Simulation summary

MgZn7O8 [P3m1], Mg migration by the interstitial mechanism, charge: 2, path: the easiest | HSE06 on a learned potential's paths | barrier height for migration: 1.10 eV